NaPmS₂ (R-3m) | DFT-r2SCAN | m_h* (ab plane) 1.9 m₀ | effective mass of holes in the c direction 0.96 m₀